Computed values

compound & case & theory & closest approach of the molecule's Si to any inhibitor H atom [angstrom] & Δz of the precursor's Si from the undisturbed layer's top heavy atom, positive above it [angstrom] & net molecular charge in the adsorbed state (Bader partitioning) [e] \\
\hline
bare Mo(110) slab & (diisopropylamino)silane adsorbed on a full inhibitor layer of aniline (bound by aniline → C6H6N* + ½ H2; 2.6 per nm²), surface cell area 1.54 nm² & r²SCAN+rVV10 & 2.96 & 3.2 & 0.00 \\